Simulation summary

indium antimonate (I41md) by r²SCAN => formation energy -1.7 eV/atom